Task: estimate the DFT-r2SCAN result for fcc Al symmetric tilt Σ5 (210)/[001] GB with Ti solute (solute swapped for an Al atom 2.9 Å from the plane of the boundary, one per 0.89 nm² of boundary area) (remark: this method missed its lab check; may depend on the cell's size).
Answer: solute segregation energy, referenced to a substitutional site in bulk Al (negative values favour segregation) -0.19 eV